monoclinic Al$_4$In$_2$N$_3$P$_3$ [#8] by PBEsol => G$_{VRH}$ 52.72 GPa, isotropic Young's modulus in the Voigt–Reuss–Hill (VRH) scheme 136.8 GPa, maximum zone-centre vibrational frequency of the computational cell 717.4 cm⁻¹, Poisson's ratio (Voigt–Reuss–Hill average) 0.298, Vickers hardness (empirical model) 7.960 GPa, v$_L$ (polycrystal) 6.789 km s⁻¹
tetragonal PdPtS$_2$ [#98] by r²SCAN => G$_{VRH}$ 28.32 GPa, isotropic Young's modulus in the Voigt–Reuss–Hill (VRH) scheme 79.08 GPa, maximum zone-centre vibrational frequency of the computational cell 446.7 cm⁻¹, formation energy referenced to the P42/mmc phases of PtS and PdS -1.628 meV atom⁻¹, Poisson's ratio (Voigt–Reuss–Hill average) 0.396